We ran RPBE on rescaled PBEsol geometries on a free-standing 1.1 nm thick (110) film of Co (Fm-3m) (9 atomic layers, 300 K, current along [1-10]) (remark: not checked against measurements; a lower magnetic state may have been missed) and found that its ballistic-limit G/W (chemical potential shift Δμ = -0.2 eV) is 19.8 G₀/nm, its ballistic-limit G/W (chemical potential shift Δμ = -0.1 eV) is 19.6 G₀/nm, its ballistic-limit G/W (chemical potential shift Δμ = +0.1 eV) is 19.6 G₀/nm and its ballistic-limit G/W (chemical potential shift Δμ = +0.2 eV) is 19.6 G₀/nm. We ran PBEsol on rescaled r2SCAN geometries on a free-standing 1.17 nm thick (001) film of TaAs (I41md) (8 atomic layers, unlike faces with the top one Ta-terminated, with 8.4 N atoms/nm² adsorbed in an ordered layer on the top face, 300 K, current along the less conductive in-plane <100> axis) (remark: not checked against measurements) and found that its ballistic-limit G/W (chemical potential shift Δμ = -0.2 eV) is 6.87 G₀/nm, its ballistic-limit G/W (chemical potential shift Δμ = -0.1 eV) is 7.05 G₀/nm, its ballistic-limit G/W (chemical potential shift Δμ = +0.1 eV) is 3.69 G₀/nm and its ballistic-limit G/W (chemical potential shift Δμ = +0.2 eV) is 2.84 G₀/nm. When a free-standing 1.13 nm thick (111) film of platinum (Fm-3m, no. 225) (thickness: 5 atomic layers, top-side adsorbate: ordered Cl at 7.5 atoms/nm², temperature: 300 K, transport direction: [10-1]) is calculated with PBEsol + non-self-consistent spin-orbit coupling (remark: not checked against measurements; the adsorbed atoms are so close that they probably repel and overlap), the ballistic conductance divided by width (G_b/W) is 18.1 G₀/nm, the specific ballistic conductance G_b/A is 1.24 ×10¹⁵ S/m², the ballistic conductance per area normalized to the bulk value is 0.703, the electrical conductivity normalized to the bulk value for the same constant relaxation time is 0.465 and the G_bal/G_bal,clean along the same crystal direction is 0.791. We ran PBEsol + non-self-consistent spin-orbit coupling on rescaled r2SCAN geometries on a free-standing 1.87 nm thick (01-11) film of ditantalum nitride (P-3m1, no. 164) ([2-1-10] transport at 300 K, 24 atomic layers, two Ta-terminated surfaces with an as-cut outer Ta–N interlayer distance of 0.18 Å) (remark: not checked against measurements) and found that its ballistic conductance divided by width (G_b/W) is 13.4 G₀/nm, its specific ballistic conductance G_b/A is 0.557 ×10¹⁵ S/m², its ballistic conductance per area normalized to the bulk value is 0.851 and its electrical conductivity normalized to the bulk value for the same constant relaxation time is 0.564. We ran DFT-r2SCAN on a free-standing 0.57 nm thick (110) film of CuAl2 (I4/mcm) (5 atomic layers, both faces Al-terminated and cut 1.35 Å above the next Al layer, with 4.9 F atoms/nm² adsorbed in an ordered layer on the top face, 300 K, current along [001]) (remark: not checked against measurements) and found that its ballistic-limit G/W (chemical potential shift Δμ = +0.2 eV) is 3.28 G₀/nm. When a free-standing 1.21 nm thick (110) film of rhodium metal (Fm-3m, no. 225) (thickness: 9 atomic layers, top-side adsorbate: ordered H at 9.8 atoms/nm², temperature: 300 K, transport direction: [001]) is calculated with RPBE on rescaled r2SCAN geometries (remark: not checked against measurements; functionals differ widely on its moments), the ballistic-limit G/W (chemical potential shift Δμ = -0.2 eV) is 18.3 G₀/nm, the ballistic-limit G/W (chemical potential shift Δμ = -0.1 eV) is 19.0 G₀/nm, the ballistic-limit G/W (chemical potential shift Δμ = +0.1 eV) is 20.1 G₀/nm and the ballistic-limit G/W (chemical potential shift Δμ = +0.2 eV) is 22.7 G₀/nm. We ran PBEsol on rescaled r2SCAN geometries on a free-standing 0.42 nm thick (10-11) film of rhenium (P63/mmc, no. 194) (4 atomic layers, both surfaces Re-terminated and cleaved 0.35 Å above the next layer, T = 300 K, transport along [1-210]) (remark: not checked against measurements) and found that its ballistic-limit G/W (chemical potential shift Δμ = -0.2 eV) is 10.3 G₀/nm, its ballistic-limit G/W (chemical potential shift Δμ = -0.1 eV) is 9.07 G₀/nm, its ballistic-limit G/W (chemical potential shift Δμ = +0.1 eV) is 9.02 G₀/nm and its ballistic-limit G/W (chemical potential shift Δμ = +0.2 eV) is 9.98 G₀/nm. When a free-standing 1.06 nm thick (100) film of titanium mononitride (Fm-3m, no. 225) (thickness: 5 atomic layers, top-side adsorbate: ordered N at 5.6 atoms/nm², temperature: 300 K, transport direction: [001]) is calculated with RPBE on rescaled r2SCAN geometries (remark: not checked against measurements), the ballistic-limit G/W (chemical potential shift Δμ = -0.2 eV) is 12.2 G₀/nm, the ballistic-limit G/W (chemical potential shift Δμ = -0.1 eV) is 13.1 G₀/nm, the ballistic-limit G/W (chemical potential shift Δμ = +0.1 eV) is 13.7 G₀/nm and the ballistic-limit G/W (chemical potential shift Δμ = +0.2 eV) is 13.9 G₀/nm. We ran RPBE on rescaled r2SCAN geometries on a free-standing 1.11 nm thick (0001) film of MoP (P-6m2) (7 atomic layers, both faces Mo-terminated, with 5.5 Cl atoms/nm² adsorbed in an ordered layer on the top face, 300 K, current along [11-20]) (remark: not checked against measurements; the adsorbed atoms are so close that they probably repel and overlap) and found that its ballistic conductance divided by width (G_b/W) is 7.92 G₀/nm, its specific ballistic conductance G_b/A is 0.548 ×10¹⁵ S/m², its ballistic conductance per area normalized to the bulk value is 0.907, its electrical conductivity normalized to the bulk value for the same constant relaxation time is 0.388 and its G_bal/G_bal,clean along the same crystal direction is 0.858. We ran RPBE on rescaled r2SCAN geometries on a free-standing 1.44 nm thick (110) film of RuSi (Pm-3m) (7 atomic layers, 300 K, current along [1-10]) (remark: not checked against measurements) and found that its ballistic conductance divided by width (G_b/W) is 8.83 G₀/nm, its specific ballistic conductance G_b/A is 0.469 ×10¹⁵ S/m², its ballistic conductance per area normalized to the bulk value is 1.06 and its electrical conductivity normalized to the bulk value for the same constant relaxation time is 0.765. We ran DFT-r2SCAN on a free-standing 0.33 nm thick (101) film of Pt2Si (I4/mmm) (3 atomic layers, both faces Pt-terminated and cut 0.82 Å above the next Si layer, 300 K, current along [1-1-1]) (remark: not checked against measurements) and found that its ballistic conductance divided by width (G_b/W) is 3.61 G₀/nm, its specific ballistic conductance G_b/A is 0.850 ×10¹⁵ S/m², its ballistic conductance per area normalized to the bulk value is 1.06 and its electrical conductivity normalized to the bulk value for the same constant relaxation time is 0.739. When a free-standing 2.48 nm thick (010) film of zirconium disilicide (Cmcm, no. 63) ([100] transport at 300 K, 16 atomic layers, two Si-terminated surfaces with an as-cut outer Si–Zr interlayer distance of 2.14 Å) is calculated with RPBE on rescaled r2SCAN geometries (remark: not checked against measurements), the ballistic-limit G/W (chemical potential shift Δμ = -0.2 eV) is 14.4 G₀/nm, the ballistic-limit G/W (chemical potential shift Δμ = -0.1 eV) is 13.6 G₀/nm, the ballistic-limit G/W (chemical potential shift Δμ = +0.1 eV) is 12.7 G₀/nm and the ballistic-limit G/W (chemical potential shift Δμ = +0.2 eV) is 13.5 G₀/nm.